{"formula": "thermal-mode ALD Ru on Ru(0001) (precursor: Ru(CO)5, co-reactant: O3)", "case": "doses: 10 Pa for 2 s then 100 Pa for 10 s, with 5 s purges", "xc": "a mean-field microkinetic model on RPBE//rev-vdW-DF2 (worse than guessing on published processes)", "remark": "this model missed its lab check; the model has no sink for the precursor's carbon, so any that stays limits growth; unlimited, CVD-like growth from an endless supply of gas", "net Ru GPC at 100 °C [atoms/nm²]": 770, "net Ru GPC at 200 °C [atoms/nm²]": 130000, "net Ru GPC at 300 °C [atoms/nm²]": 140000, "net Ru GPC at 400 °C [atoms/nm²]": 130000}